{"compound": "LaNi3GaB", "space_group": "P-31m", "system": "neutral B-on-Ni antisite, 36-atom cell", "method": "HSE12s", "density of states within about 0.4 eV of the Fermi energy [states/eV per atom]": 0.471}
{"compound": "cubic manganese aluminum", "space_group": "Pm-3m", "system": "manganese-site iron, 1/16 substitution", "method": "r2SCAN+rVV10", "density of states within about 0.4 eV of the Fermi energy [states/eV per atom]": 0.550, "spin polarization near EF [%]": -37.96, "net spin magnetisation per cell [μ_B]": 49.94, "largest on-site spin moment [μ_B]": 3.369}
{"compound": "trigonal Ca1 Cu1 Mg1", "space_group": "P31m", "method": "PBEsol", "density of states within about 0.4 eV of the Fermi energy [states/eV per atom]": 0.616}
{"compound": "Pd3As", "space_group": "P1", "method": "r2SCAN+rVV10", "density of states within about 0.4 eV of the Fermi energy [states/eV per atom]": 0.411}